molybdenum (Mo) (space group Im3̄m, #229), sheared along [11̄1] on (110), cell otherwise free to relax by r2SCAN => bond length d of the most stretched Mo–Mo pair at a shear strain of 17.5% 2.962 Å, bond length d of the most stretched Mo–Mo pair at a shear strain of 18.8% 2.980 Å, bond length d of the most stretched Mo–Mo pair at a shear strain of 21% 3.012 Å, bond length d of the most stretched Mo–Mo pair at a shear strain of 24.5% 3.054 Å